- CrTi6C4Al (P-6m2, #187), -0.5% equibiaxial strain in (0001): DFT-PBEsol density of states within about 0.4 eV of the Fermi energy 0.457 states/eV per atom, spin polarization around the Fermi energy 5.14 %, highest spin magnetic moment among all atomic sites 2.502 Bohr magnetons
- In2PAs (I-42d): r²SCAN+D4 electron effective mass m* 0.04 m0
- LiCu7O4 (C2/m): PBE+D4 electron effective mass m* 2.48 m0
- TiSnSe4, sheet: DFT-PBE unit-cell parameter a 3.643 Å, b 6.631 Å, average distance from each atom to its closest neighbor 2.615 Å, thickness d from the bottommost to the topmost atom 3.156 Å, shortest Sn nearest-neighbour distance 2.717 Å, largest Sn–ligand distance in the first coordination shell 2.770 Å
- CuAu-ordered Ga2SbAs (P-4m2), -0.8% biaxial strain in the (110) plane: MACE-MPA-0 (machine-learned potential) energy relative to the unstrained structure 0.745 meV per atom, direction-averaged in-plane stress σ_ip (positive for tension) -0.566 GPa
- Cu2AuTi (P4/mmm, #123): DFT-PBEsol density of states within about 0.2 eV of the Fermi energy 0.799 states/eV per atom, spin polarization around the Fermi energy 23.28 %, highest spin magnetic moment among all atomic sites 0.341 Bohr magnetons
- Fe4Ba2P3Br3 (Amm2, #38), +3% strain along the [100] axis, no transverse cell relaxation: DFT-PBEsol magnetic moment 0.90 μB per atom
- Co2SrAs2 (I4/mmm, #139): DFT-r2SCAN magnetic moment 0.24 μB per atom
- CaZrPd4P4 (C2/m): SevenNet-0 (machine-learned potential) (remark: doubtful: it relaxed to a cell whose proportions differ from the given one's by over 8%) volume 16.6 Å³/atom
- carbon disulfide (CS2) (Ima2, #46): PBEsol+D3 calculated band gap 1.65 eV
- Ti2InCN2 (Cm), +2% uniaxial strain along [100]: DFT-PBE energy relative to the unstrained structure 1.462 meV per atom, uniaxial stress σ (positive in tension) 2.181 GPa
- Mn2Fe2PtNi3 (Amm2): DFT-PBEsol density of states within about 0.2 eV of the Fermi energy 1.020 states/eV per atom, spin polarization around the Fermi energy -18.34 %, highest spin magnetic moment among all atomic sites 3.073 Bohr magnetons
- ZnMg5O6 (P4/mmm, #123): PBE+D3 ΔE_f -2.72 eV atom⁻¹
- Ni3LiNa2O6 (P-1, #2): DFT-r2SCAN magnetic moment 0.25 μB per atom
- Mg3PbS2Se2 (Cmmm, #65): AM05 bulk modulus B 61 GPa
- CdSnF4 (R-3m, #166): SevenNet-0 (machine-learned potential) (remark: without LO-TO splitting) highest optical phonon frequency at Γ 291 cm^-1